Computed values

When Ta2Nb2CN (Imm2, no. 44) (on the lattice of Ta2Mo2CN) is calculated with r²SCAN, the ρ(300 K) is 75.2 μΩ cm.

We ran PET-MAD-S 1.6 (machine-learned potential) on AlBSb2 (P-4m2, no. 115) and found that its volume is 23.5 Å³ per atom.